First-principles data

| Crystal | System | Functional | Remark | 73Ge isotropic hyperfine interaction at the main spin-bearing atom, charge state +1 [MHz] |
|---|---|---|---|---|
| a Ge vacancy near the interface of SiO2 on Ge(001) | 0.8 Å into the Ge from interface 1, at a site bonded to 2 Ge + 2 O | HSE06 hybrid DFT | one site in one model; this method missed its lab check | -115.9 |